When the reaction [C2H5S]* + MoCl5 → Cl* + [C2H5S]MoCl4* at a full inhibitor layer of diethyl disulfide (bound by Et2S2 → 2 C2H5S*; 2.8 per nm²), less one molecule per cell, on bare TiN(100) (1.78 nm² cell, gas at 10 Pa) is calculated with transition-state theory on rev-vdW-DF2//r2SCAN+rVV10 (remark: not checked against measurements; from a constrained structure, not a true saddle; with estimated vibrations), the log10 of the reactive uptake coefficient at 400 °C is 0.0.